DFT results

Q: What does r²SCAN+rVV10 give for the reaction BCl3(g) + H* → BCl2* + HCl(g) (exchange with a surface group; the two bonds swap partners) at a surface Ge atom on H-terminated Ge(001)-(2×1) (surface cell area 2.56 nm²)?
A: The d(B–Ge) at the TS (bond formed) is 2.22 Å, the d(Cl–H) at the TS (bond formed) is 1.57 Å, the transition-state interatomic distance of the Ge–H bond broken in the reaction is 1.97 Å, the transition-state interatomic distance of the B–Cl bond broken in the reaction is 2.35 Å and the lower limit of the transition-state imaginary frequency is 636 cm-1.